Calculated properties

## elementary step Ti(NH₂)Br₂* → Ti(NH)Br₂* + H* at the N/Ti-terminated (100) surface of TiN
optB88-vdW//rev-vdW-DF2 results
remark: this method puts whole depositions too far uphill
reaction energy for separately adsorbed reactants and products: 0.32 eV

## H-terminated GaN(0001) apart from the reaction site, reaction C2H5* + H* → C2H6(g) (recombinative desorption) at two neighbouring top atoms (Ga-C2H5 and Ga-H), 3/4 ML H, 1.05 nm² supercell
rev-vdW-DF2//r2SCAN+rVV10 results
remark: r2SCAN+rVV10 missed its lab check on barriers
activation energy: 2.24 eV
reverse barrier from the adsorbed products: 0.60 eV

## gas-phase unimolecular decomposition of the Ni(CO)₂(PF₃) cation to the Ni(CO)(PF₃) cation and neutral CO
ωB97M-V//ωB97X-D3(BJ) results
remark: not checked against measurements; far from the other functionals; the double hybrid and the other functionals disagree
fragmentation energy at 0 K: 0.96 eV

## aqueous-phase reaction of H₂F₃⁻ with Si(OH)₃-SiH₃ (Si cluster model) that breaks the Si-Si bond, associative attack at 1 molar etchant, with 3 more water molecules included explicitly
LC-ωPBE-D3(BJ)/SMD//B3LYP-D4 results
remark: this method missed its lab check
effective activation Gibbs energy at 25 °C (maximum rise above the lowest preceding minimum, reactants included): 76.4 kJ/mol
log10 of the pseudo-first-order Eyring rate constant per bond in s⁻¹ at 25 °C and 1 mol/L etchant: -0.6

## cleavage of the Si–N bond of the silicon nitride cluster model Si(OH)₃-NHSiH₃ by H₂SO₄ in aqueous solution, associative route in 1 M pre-associated etchant with 3 extra explicit solvent waters
r2SCAN-D4/SMD//B3LYP-D4 results
remark: this method missed its lab check; ωB97M-V's Si-N barriers are far below those from measured etch rates
effective activation Gibbs energy at 25 °C (maximum rise above the lowest preceding minimum, reactants included): 25.9 kJ/mol
log10 of the reaction rate per bond in 1/s from the Eyring equation at 25 °C with the preassociated etchant complex at 1 M: 8.3

## V₂GaC in P6₃/mmc
HSE06 hybrid DFT results
remark: not checked against measurements; this method has a lower state, which isn't used
ballistic conductance per unit area across the (0001) plane: 0.416 ×10¹⁵ S/m²
ballistic conductance per unit area across the (101̄0) plane: 0.690 ×10¹⁵ S/m²
ballistic conductance per unit area across the (112̄0) plane: 0.691 ×10¹⁵ S/m²
ballistic conductance per unit area across the (101̄1) plane: 0.687 ×10¹⁵ S/m²
⟨G/A⟩ in the ballistic limit, averaged over all plane normals: 0.621 ×10¹⁵ S/m²

## F_O defect in a-In-Ga-Zn-O with a cation ratio of In:Ga:Zn = 10:1:1
HSE06 hybrid DFT results
remark: a learned potential made the glass; not checked against measurements
σ(ΔE_rxn) over sites for filling V_O from ½F₂ (q = +2 → +1, EF = EC): 0.37 eV

## substrate-free Hf₀.₅Zr₀.₅O₂ film 2 cation layers thick, cut parallel to the (010) plane of the antipolar Pbca crystal, Miller indices referred to a 10.0 × 5.2 × 5.1 Å cell, alternating Hf and Zr planes, clean surface
r2SCAN+rVV10 results
remark: not checked against measurements; the film left that phase as it relaxed, and what it became depends on the search; the k-mesh can miss a band edge
ionization potential (IP) at the face with the higher vacuum level: 8.25 eV
IE (lower-E_vac face): 8.21 eV
electron affinity (EA) at the higher-vacuum-level face: 3.99 eV
lower-vacuum-level-side electron affinity: 3.95 eV
calculated band gap Eg (counting any surface states): 4.3 eV

## YScO₃ with the perovskite structure, equilibrium Pnma lattice, pseudocubic axes a, b, c from shortest to longest
r2SCAN+rVV10 results
remark: not checked against measurements; from finite fields, so perhaps 2-3% low
high-frequency dielectric constant along a: 4.43
b-axis optical permittivity: 4.43
clamped-ion dielectric constant in the c direction: 4.20

## β-Ga2O3 in C2/m, Te on O's site, on the O site with 4 Ga neighbours at a mean 2.01 Å, net spin 0 μB at charge +6 and 1 μB at charge +5, in a metastable form at charge +5
HSE06 hybrid DFT results
remark: it has rearranged away from the named sites; the same atoms are lower as another defect; one charge is never the lowest (negative U); an unsure charge correction; one vibration describes it poorly; from an extrapolated curve; such barriers missed their lab check, and real ones can be far lower
electron capture barrier Eb (classical, CCD, initial charge state q = +6): 0.10 eV
Marcus activation energy for electron capture by the defect in charge state +6: 0.03 eV

## a-InGaZnO (In:Ga:Zn = 1:1:2), O atom (neighbours Ga at 1.91 Å (which has 4 O), Zn at 1.98 Å (4 O), Zn at 2.11 Å (4 O), In at 2.45 Å (6 O), Zn at 2.45 Å (4 O)), defect-free, quenched sample 3, rearranged to a lower-energy structure, broadened by 1 eV, energy axis aligned to the experimental ZnO peak
r2SCAN with half a core hole results
remark: not checked against measurements; a learned potential made the glass
peak absorption cross section at the oxygen K edge (1st peak out of 4): 1.04 Mb
O K-edge XANES peak height (absolute cross section, 2nd of 4 peaks): 1.07 Mb
O K-edge XAS peak height (absolute cross section, 3rd of 4 peaks): 1.06 Mb
oxygen K-edge X-ray absorption cross section at peak 4 of 4: 0.39 Mb

## a-SiO₂ (4.1 OH/nm²), reaction [C4H9O3P]H* + HfCl4 → [C4H9O3P]HfCl3* + HCl at a full inhibitor layer of butylphosphonic acid (bound by BuPO3H2 + OH* → PC4H10O3* + H2O; 3.4 per nm²), 1.45 nm² supercell, gas pressure 10 Pa
transition-state theory on optB88-vdW//r2SCAN+rVV10 results
remark: not checked against measurements; a chelated product may be lower; one patch of a glass that a learned potential made; the separated products may be too high; the slab has a lower form; with estimated vibrations
Arrhenius-form activation energy for release of the gaseous product from the surface at 250 °C: 0.39 eV
log10 k in s⁻¹ for the product desorption step at 250 °C: 11.5

## clean (110) surface of molybdenum, C atom (in C5H15N2Si; bonded to 3 H and N; C-N 1.45 Å; one of 2 alike) of reacted SiMe2(NMe2)2 (split into C5H15N2Si (on Mo) and CH3 (on Mo)), coverage = 0.89/nm2
r2SCAN+rVV10 results
remark: other products may be lower
minimum bond distance r_min(C–H): 1.09 angstrom
distance from C to its farthest bonded H neighbor: 1.10 angstrom
height relative to the topmost heavy atom of the surface before adsorption: 3.6 angstrom

## Cl atom adsorbed on Ru(0001) at a Cl precoverage of 6.9 nm⁻², supercell area of 1.02 nm²
rev-vdW-DF2 results
closest Cl(ads)–Ru(surf) contact: 2.38 angstrom

## Hf₅ZnSb₃ in P6₃/mcm, after r2SCAN structural relaxation
r2SCAN meta-GGA results
ρ₀λ product along a (constant mean free path approximation): 27.4 ×10⁻¹⁶ Ω m²
resistivity–mean free path product for transport along c, constant-λ approximation: 24.0 ×10⁻¹⁶ Ω m²
resistivity-mean free path product ρλ in the constant-λ approximation (from the orientationally averaged conductivity): 26.2 ×10⁻¹⁶ Ω m²

## gaseous Ir(OH)2⁻, triplet, anion of: dihydroxoiridium
ωB97X-D3(BJ) results
Ir–O distance (center to ligand): 1.937 angstrom
oxygen–iridium–oxygen angle: 177 deg

## homogeneous gas reaction in which Ti(CH₃)Cl₃ and BH₃ swap ligands to yield TiHCl₃ and BH₂CH₃
PW6B95-D3(BJ)//ωB97X-D3(BJ) results
remark: not checked against measurements
heat of reaction ΔH at 298 K: 4.4 kJ/mol

## yttrium- and gadolinium-doped Pca2_1 Hf₀.₅Zr₀.₅O₂ with the two dopants on 6.25% and 6.25% of the cation sites respectively and 3.12% of the O sites vacant for charge compensation, zero external stress, random alloy modelled by one Hf₁₄Zr₁₄Y₂Gd₂O₆₂ SQS
r2SCAN meta-GGA results
remark: not checked against measurements; 4f levels left out
calculated band gap Eg (counting any defect levels): 4.2 eV

## orthorhombic antipolar Hf₀.₅Zr₀.₅O₂ (space group No. 61, Pbca) containing scandium on 3.12% and tantalum on 3.12% of its cation sites, zero external stress, random alloy modelled by one Hf₁₅Zr₁₅ScTaO₆₄ SQS
HSE06 on r2SCAN+rVV10 geometries results
remark: not checked against measurements
highest occupied level relative to that of the polar Pca2_1 phase, aligned at the anions: -0.12 eV
CBO with respect to the polar Pca21 phase, aligned at the anions: -0.11 eV

## clean RuAl(110), Ru atom (bonded to 6 C, and to Al of the surface) of intact adsorbed (benzene)(1,3-cyclohexadiene)ruthenium, coverage = 1.00/nm2
RPBE ΔSCF on r2SCAN+rVV10 geometries results
remark: its lab check passed, but had no case like this; partly dissociated, with a bond stretched by over 18%; at best metastable, as a reacted form is lower; less sure for a transition metal in a compound
Ru 3d5/2 CLS relative to the substrate component: 1.35 eV

## amorphous In-Ga-Zn oxide (In:Ga:Zn = 2:1:3), In atom (with a share of the trapped electrons; neighbours O at 2.08, 2.17, 2.21 and 2.29 Å; nearest metal In at 2.82 Å; 2.67 Å from the defect) at interstitial H (charge -1; as a hydroxyl; nearest metals Zn at 2.4 Å, Ga at 2.5 Å, In at 2.7 Å, In at 2.7 Å and In at 2.7 Å)
HSE06 ΔSCF on r2SCAN geometries results
remark: not checked against measurements; a learned potential made the glass; metals trap two of the electrons, and in HSE06 such forms are almost never as stable as charge +1; includes a lasting rearrangement of the glass; without the cell's charged background, about 0.2 eV higher per unit of positive charge
In 3d chemical shift in binding energy, referenced to the average of all In sites in the defect-free film: -0.09 eV

## alpha-germanium, O_Ge defect, dopant-favourable growth limit, (Δμ_O, Δμ_Ge) = (-2.73, 0) eV with respect to the elements
r2SCAN with HSE06 band edges results
remark: an unsure finite-size correction; not converged with the cell's size; not checked against measurements
defect formation energy at the valence band maximum (q = -2): 3.99 eV

## a-WO₃ with 4.1 OH/nm² (W native oxide model), reaction O-H* + RuCp2 → O-Ru(C5H5)* + CpH (RuCp2 = bis(cyclopentadienyl)ruthenium), 1.46 nm² supercell, gas pressure 10 Pa
transition-state theory on HSE06-D3(BJ)//r2SCAN+rVV10 results
remark: r2SCAN+rVV10 missed its lab check on sticking probabilities; an approximate top, which may be no true saddle; one patch of a glass that a learned potential made; other bonds change too; with estimated vibrations
lg(r_net / s⁻¹) per site, competing pathways excluded, T = 150 °C: -4.1
lg(r_net / s⁻¹) per site, competing pathways excluded, T = 250 °C: -2.6
lg(r_net / s⁻¹) per site, competing pathways excluded, T = 350 °C: -1.8
lg(r_net / s⁻¹) per site, competing pathways excluded, T = 450 °C: -1.4

## reaction POI(g) → PI(g) + O(g)
B2GP-PLYP-D3(BJ)//ωB97X-D3(BJ) results
remark: not checked against measurements
BDE(0 K): 6.21 eV